Calculated properties

r2SCAN+SOC gives the (10-11) facet of trigonal Pt₂Ag (P-3m1) (13.6 Å thick layer) a work function Φ of 5.11 eV.
r²SCAN gives the (001) surface of Ti6CN3 (P21/m) (8.3 Å film) a work function Φ of 3.55 eV.
HSE06 gives orthorhombic In₂Al₂PAs₃ (Amm2) a calculated widest band gap in the vicinity of the Fermi level of 1.651 eV and a calculated electronic gap between occupied and empty levels of 1.651 eV.
GGA-PBEsol predicts that the S_Hg⁰ defect in trigonal HgZn₂S₂Te (P3m1) (24 atoms/cell) (remark: doubtful: the moment doesn't fit the electron count, so bands are partly filled on this k-mesh) has a net magnetic moment of the simulation cell (spin only) of 0.667 Bohr magnetons and a maximum site-projected spin moment of 0.167 Bohr magnetons.
mTASK predicts that a neutral Ti vacancy in Ti2AlC (R-3m) (28-atom cell) has an electronic density of states near the Fermi level (within about 0.4 eV) of 0.413 states/eV per atom.
GGA-PBEsol gives the (100) surface of Ba6Au2Al (Fmmm) (5.7 Å film) a work function Φ of 2.39 eV.
PET-OMAD-S (machine-learned potential) gives the (10-10) facet of rhombohedral Sc₄RuCu₂Ga (R-3m) (5.3 Å thick layer) a surface formation energy of 1.59 J m⁻².
r²SCAN predicts that the (101) facet of tetragonal W₃RuIr₂ (P4/mmm) (8.0 Å thick layer) has a calculated Eg of 0.00 eV.
r2SCAN+rVV10 predicts that the (001) facet of monoclinic Ta₃Mo₈ (C2/m) (11.9 Å thick layer) has an electronic density of states near the Fermi level (within about 0.2 eV) of 0.725 states/eV per atom.
MACE-MPA-0 (machine-learned potential) gives the V_Y⁰ defect in tetragonal MgY₂Sn₉ (P4/mmm) (24-site supercell, all Δμ = 0 relative to the elemental phases) a defect formation enthalpy ΔHf of 2.00 eV.
HSE06 gives the In_Zn defect (8-fold site) in hexagonal BaMg₆Zn₄ (P-6m2) (1/12 substitution) an electronic density of states near the Fermi level (within about 0.4 eV) of 0.340 states/eV per atom.
r²SCAN predicts that the (110) facet of tetragonal Ti₂InAl (P4/mmm) (8.1 Å thick layer) has an electronic density of states near the Fermi level (within about 0.2 eV) of 0.965 states/eV per atom.
HSE06 predicts that a neutral Pb-on-Te antisite (next to 3 K, 1 Pb and 2 Zr) in K2PbZrTe4 (P2/m) (32-atom cell) has a calculated widest band gap in the vicinity of the Fermi level of 0.813 eV and a calculated electronic gap between occupied and empty levels of 0.813 eV.
GGA-PBEsol gives a film with its surfaces parallel to the (100) planes of CoCu₂Al₄ (approximately 12 Å thick, indexed in the ordered unit cell, with In on the outermost Al sites) an electronic density of states near the Fermi level (within about 0.2 eV) of 0.536 states/eV per atom.
GGA-PBEsol predicts that the (010) surface of In2AlN2P (Imm2) (10.0 Å film) has a work function Φ of 3.88 eV.
PET-OMAD-S (machine-learned potential) gives the (11-20) facet of rhombohedral In₄PSb₃ (R3m) (4.5 Å thick layer) a surface formation energy of 0.38 J m⁻².
HSE06 gives the P_S defect (site 3 of 3) in monoclinic MgCd₃S₃Se (Pm) (1/12 substitution) (remark: doubtful: it includes the strain energy of another functional's geometry) an energy of substitution of 3.14 eV.
LDA predicts that the Sb_Se defect in cubic NaAg₃TiSe₄ (P-43m) (1/16 substitution) has a calculated widest band gap in the vicinity of the Fermi level of 0.847 eV and a calculated electronic gap between occupied and empty levels of 0.000 eV.
r²SCAN predicts that the V_Y⁰ defect in trigonal Mg₃Y₃Pt₂Cu (P31m) (27 atoms/cell) has an avg. 1NN radial relaxation around the defect (+ outward, − inward) of -0.069 angstrom and a max. displacement of host atoms of 0.523 angstrom.
HSE06 predicts that the (10-10) facet of hexagonal dinickel silicide (P-62m) (16.6 Å thick layer) has an electronic density of states near the Fermi level (within about 0.2 eV) of 0.296 states/eV per atom.
r²SCAN gives BaSiTe3 (P-1) an enthalpy of formation of -0.88 eV/atom.
r²SCAN gives the V_Nb⁰ defect in cubic Nb₃W₅ (Im-3m) (32 atoms/cell) an electronic density of states near the Fermi level (within about 0.4 eV) of 0.615 states/eV per atom.
LDA predicts that tetragonal MnIr₂Al₃ (P4/mmm) has an electronic density of states near the Fermi level (within about 0.4 eV) of 0.387 states/eV per atom, a spin polarisation in the vicinity of the Fermi level of -20.26 % and a maximum site-projected spin moment of 2.138 Bohr magnetons.
HSE06 predicts that the Sn_Si defect (site 3 of 7) in monoclinic Ge₅Si₇ (Pm) (1/14 substitution) has a calculated widest band gap in the vicinity of the Fermi level of 1.003 eV and a calculated electronic gap between occupied and empty levels of 1.003 eV.
LDA predicts that the (100) facet of orthorhombic Ag₃PSe₄ (Pmn2₁) (7.8 Å thick layer) has an ionization energy of 5.66 eV.
GAM predicts that triclinic TaMo₃Se₇Te (P1) has an electronic density of states near the Fermi level (within about 0.4 eV) of 0.361 states/eV per atom.
GGA-PBEsol predicts that the (10-10) surface of Mg3Y3CuSi2 (P-62m) (12.4 Å film) has a surface formation energy of 1.42 J m⁻².
r²SCAN predicts that trigonal RuNi₃Cu₂ (P3m1) (remark: doubtful) has a lowest zone-center optical phonon frequency (negative if imaginary) of 67.13 cm^-1.
HSE03 gives hexagonal Zr₂Co₃Al (P6₃/mmc) an electronic density of states near the Fermi level (within about 0.4 eV) of 0.627 states/eV per atom.
EAM (force field) predicts that rhombohedral ZrPtNiPd₃ (R3m) has a cell volume per atom of 15.7 Å³ per atom.
rev-vdW-DF2 gives tetragonal Ti₂NbSb (P4/mmm) (remark: doubtful: it includes the strain energy of another functional's geometry) an enthalpy of formation of -0.36 eV/atom.
GGA-PBEsol gives cubic Ir₇Ga (Fm-3m) an electronic density of states near the Fermi level (within about 0.4 eV) of 0.847 states/eV per atom.